| Formula | Symmetry | Functional | DOS at the Fermi level (SOC included) [per eV per atom] |
|---|---|---|---|
| ScPd$_{9}$Au$_{2}$ | #123 | DFT (r2SCAN) | 0.91 |